Computed values

Compound & Space group & Theory & Result \\
\hline
BaAg$_2$Bi$_2$ & P4/nmm, tetragonal & r2SCAN+rVV10 & mean atomic volume 28.8 A^3/atom \\
C18H14N2 & P21 & r2SCAN+rVV10 & calculated bandgap energy 2.50 eV \\
CoFeP$_4$O$_{12}$ & C2/c, monoclinic & r2SCAN+U & K/μ 2.11; longitudinal speed of sound 5.73 km s⁻¹; transverse sound velocity 3.09 km s⁻¹; average elastic wave velocity v$_m$ 3.45 km s⁻¹; Debye temperature θ$_D$ 448 K; minimum lattice contribution to the thermal conductivity 1.3 W/(m·K) \\
Cr$_2$RhWO$_8$ & Cmmm, orthorhombic & hybrid DFT (HSE06) & max. abs. magnetic moment per Cr atom (within atomic spheres) 2.33 μ_B; max. abs. magnetic moment per Rh atom (within atomic spheres) 0.36 μ_B; max. abs. magnetic moment per O atom (within atomic spheres) 0.18 μ_B \\
LaRhPdIn$_2$ & P4/nmm, tetragonal & DFT (r2SCAN) & width of the hyperbolic frequency range 0.00 eV; ⟨ε$_2$^inter⟩ (800–2500 nm) 39 \\
Na2Rh2GeO6 & C2/m & DFT (r2SCAN) & avg. Bader vol. (Na) 8.0 Å³; avg. Bader vol. (Rh) 12.3 Å³; avg. Bader vol. (Ge) 6.7 Å³; avg. Bader vol. (O) 13.0 Å³ \\
Sc$_3$HfRu$_4$ & R$\bar{3}$m, rhombohedral & DFT (r2SCAN) & Sc 3d PDOS at E$_F$ (states/eV/Sc atom) 0.45; Hf 5d PDOS at E$_F$ (states/eV/Hf atom) 0.47; Ru 4d PDOS at E$_F$ (states/eV/Ru atom) 0.50 \\
Cs$_2$NaPuF$_6$ & Fm$\bar{3}$m, cubic & r2SCAN+U & nearest-neighbour Pu–F distance 2.29 Å; nearest-neighbour Na–F distance 2.31 Å; nearest-neighbour Cs–F distance 3.25 Å \\
MnCoZn$_4$ & C2/m, monoclinic & DFT (r2SCAN) & avg. Bader vol. (Mn) 12.3 Å³; avg. Bader vol. (Co) 13.5 Å³; avg. Bader vol. (Zn) 13.5 Å³ \\
YBiO$_3$ & C2/c, monoclinic & DFT (r2SCAN) & average Bader charge of Y 2.25 e; average Bader charge of Bi 1.81 e; average Bader charge of O -1.35 e \\
La$_4$BiSb$_2$P & P2/m, monoclinic & r2SCAN+rVV10 & real part of the relative permittivity at 633 nm 7.9; imaginary part of the relative permittivity at 633 nm 8.4 \\
Pt$_5$Al$_3$ & Pbam, orthorhombic & DFT (r2SCAN) & mean atomic volume 14.5 A^3/atom \\
LiCuMgS$_2$ & Pccm, orthorhombic & DFT (r2SCAN) & average Bader charge of Li 0.90 e; average Bader charge of Cu 0.25 e; average Bader charge of Mg 1.68 e; average Bader charge of S -1.41 e \\
ScTaCo2Bi2 & Pmn21 & DFT (r2SCAN) & hole eff. mass (a direction) 0.46 mₑ; effective mass of holes in the c direction 0.95 mₑ; effective hole mass parallel to b 44 mₑ \\
UNp2TaN4 & P2/m & DFT (r2SCAN) & magnetic moment at the U site -0.63 μ_B; magnetic moment at the Ta site -0.07 μ_B \\
La$_2$Ni$_{16}$Ga & R3m, rhombohedral & DFT (r2SCAN) & 4s orbital population per Ga atom (occupied states) 1.3; centroid of the occupied Ga 4s PDOS (E$_F$ = 0) -7.65 eV; 4p orbital population per Ga atom (occupied states) 2.5; centroid of the occupied Ga 4p PDOS (E$_F$ = 0) -4.52 eV \\
Ca$_3$Ir$_2$Sn$_4$ & C2/m, monoclinic & DFT (r2SCAN) & density of states at the Fermi level 0.40 per eV per atom \\
PtS$_6$Cl$_2$ & P$\bar{1}$, triclinic & hybrid DFT (HSE06) & calculated min. direct gap 2.63 eV; calculated band gap with SOC 2.57 eV; calculated smallest direct gap including spin–orbit coupling (SOC) 2.62 eV \\
CuInGa & P4/nmm, tetragonal & DFT (r2SCAN) & Cu 3d PDOS at E$_F$ (states/eV/Cu atom) 0.082; In 5s PDOS at E$_F$ (states/eV/In atom) 0.070; In 5p PDOS at E$_F$ (states/eV/In atom) 0.30; Ga 4s PDOS at E$_F$ (states/eV/Ga atom) 0.089; Ga 4p PDOS at E$_F$ (states/eV/Ga atom) 0.30 \\
LiCuRhF$_6$ & C2/c, monoclinic & r2SCAN+U & nearest-neighbour Cu–F distance 1.92 Å; nearest-neighbour Li–F distance 1.95 Å; nearest-neighbour Rh–F distance 1.96 Å \\
Sr$_2$Mg$_6$Al$_3$ & P$\bar{6}$2m, hexagonal & DFT (r2SCAN) & bare intraband plasma frequency ħω_p 3.64 eV; smallest eigenvalue of the unscreened plasma frequency tensor 2.82 eV; lowest plasmon energy 11.02 eV; −Re(ε)/Im(ε) at a wavelength of 633 nm 0.43; solar absorptance at zero transmittance 33 %; T$_{vis}$ of a 10 nm film 27 % \\
Rb$_2$Y$_2$NpS$_6$ & C2/m, monoclinic & r2SCAN+rVV10 & E(VB) − E(VB−1) in the spin channel of the valence-band maximum 0.00 eV \\
Tl$_3$OsF$_8$ & P6$_3$mc, hexagonal & DFT (r2SCAN) & m$_e$* (∥ ab) 9.0 mₑ \\
KYbW2O8 & C2/c & DFT (r2SCAN) & nearest-neighbour W–O distance 1.79 Å; nearest-neighbour Yb–O distance 2.23 Å; nearest-neighbour K–O distance 2.77 Å \\